Simulation summary

monoclinic InSTl (P2<sub>1</sub>/m, no. 11) by r2SCAN+rVV10 → enthalpy of formation -0.42 eV/atom